First-principles data

At the r2SCAN meta-GGA level, NaMnGe2O6 (space group C2/c) shows a net magnetic moment of 0.40 μB per atom.
According to HSE06 hybrid DFT, rhombohedral PuCm₂O₅ (space group No. 166) has a calculated least direct gap of 3.16 eV.
At the r2SCAN+rVV10 level, monoclinic Ag₂HgSnS₄ (space group No. 10) shows a formation energy of -0.25 eV per atom.
According to r2SCAN+rVV10, tetragonal LiAgAl₂Te₄ (space group No. 121) has a density of 4.75 g/cm³, an energy above competing phases of 24 meV/atom and a cohesive energy of 3.38 eV/atom.
At the GGA-PBE level, tetragonal Ca₅SbAs₂ (space group No. 140) shows a density of 3.46 g/cm³, an energy above competing phases of -9 meV/atom and a cohesive energy of 3.36 eV/atom.
According to r2SCAN meta-GGA, monoclinic Ni₂PtP₆ (space group No. 14) has a formation energy of -0.54 eV per atom.
At the r2SCAN meta-GGA level, SiPO3N (space group R3) shows a formation energy of -2.10 eV per atom.
At the r2SCAN meta-GGA level, cubic CsPdF₃ (space group No. 221) shows a density of 5.76 g/cm³ and a cohesive energy of 3.56 eV/atom.